Simulation summary

crystal & symmetry & case & method & remark & result & experiment \\
\hline
RbAu3Se2 & P-3m1 & +1.5% uniaxial strain along [0001] & GW (G₀W₀@PBE) & - & theoretical band gap 2.32 eV & - \\
CoPtNi & Imm2 & -1% biaxial strain in the (001) plane & DFT-LDA & - & magnetic moment 0.91 μB/atom & - \\
Ag3NbS4 & P-43m, No. 215 & - & MACE-MPA-0 (machine-learned potential) & - & atomic volume 29.0 Å³ per atom & - \\
Br2FeNiP2 & Pm, No. 6 & -1.2% (001) biaxial strain & PET-OMat-S (machine-learned potential) & doubtful: it relaxed to a cell whose proportions differ from the given one's by over 8% & atomic volume 17.7 Å³ per atom & - \\
C2SiTi & R3m, No. 160 & - & GGA-PBEsol & - & bulk modulus K 190 GPa & - \\
Mo2N3Zr & P6322, No. 182 & +1.2% (11-20) biaxial strain & GGA-PBE & - & mean density of states in a window of roughly ±0.4 eV centred on EF 0.403 states/eV per atom & - \\
Na2O & Pnma, No. 62 & - & GGA-PBE & - & longest Na–neighbour distance in the first coordination sphere 2.500 Å & - \\
Te2W & - & isolated sheet & LAK & - & lowest q = 0 optical phonon frequency ν_opt (minus sign if imaginary) 120.7 cm-1 & - \\
C2MoTi & R-3m, No. 166 & - & GGA-PBEsol & - & theoretical band gap 0.00 eV & - \\
Mo2ReS8Ti & Imm2, No. 44 & +1% uniaxial deformation along [100] & PBE+D3(BJ) & - & atomic volume 17.4 Å³ per atom & - \\
AlCuRh & P3m1, No. 156 & - & MACE-MPA-0 (machine-learned potential) & - & bulk modulus K 137 GPa & - \\
GaInO3 & C2/m, No. 12 & - & vdW-DF-cx & - & theoretical band gap 1.07 eV & band gap = 3.3 eV (β-Ga2O3 type, approximate) \\
AlAsAuCl & P3m1, No. 156 & - & PBE+rVV10L & doubtful: it includes the strain energy of another functional's geometry & formation energy -0.08 eV/atom & - \\
CaO3Ta & Pm-3m, No. 221 & +1.5% uniaxial deformation along [110] & LAK & - & mean density of states in a window of roughly ±0.2 eV centred on EF 0.233 states/eV per atom & - \\
O8Si3Zr & C2/m, No. 12 & - & GGA-PBE & - & average electron effective mass 1.06 m_e & - \\
AgAuMg2 & Fm-3m, No. 225 & +3% (111) biaxial strain & DFT-LDA & - & a-axis lattice constant 6.535 Å; mass per unit volume 8.425 g/cc; nearest-neighbor distance averaged over all atoms 2.743 Å; shortest Mg–neighbor distance in the first coordination shell 2.742 Å; longest Mg–neighbour distance in the first coordination sphere 2.858 Å; lattice strain perpendicular to the (111) planes -1.605 % & - \\